Crystal	Space group	Case	Method	Remark	Result	expt.
2H-silicon carbide	-	-	PET-MAD-S 1.6 (machine-learned potential)	-	modulus of rigidity (Hill average) 171.5 GPa; Hill Young's modulus EH 402.8 GPa; c11 459.6 GPa; c12 104.1 GPa; c13 55.57 GPa; c33 504.4 GPa	SiC (phase not stated): shear modulus = 200 GPa (ceramic), Young's modulus = 470 GPa (whisker)
GaAl₂C	P6₃/mmc	silicon at the gallium position (SiGa), 12.5% Si doping	r2SCAN	-	density of states within about 0.4 eV of the Fermi energy 0.210 states/eV per atom	-
MgPd₅Bi	P4/mmm	neutral vacancy on the palladium sublattice (VPd) (10-fold site), cell size N_atoms = 28	r2SCAN	-	average displacement of first-nearest-neighbor atoms away from the defect site -0.034 Å; largest displacement magnitude among host-lattice atoms 0.063 Å	-
In₆AlP₅Sb₂	P1	neutral oxygen at an interstitial site (Oᵢ), 28 atoms per supercell, pure elements as reference	LDA	doubtful: it includes the strain energy of another functional's geometry	defect formation energy -3.29 eV	-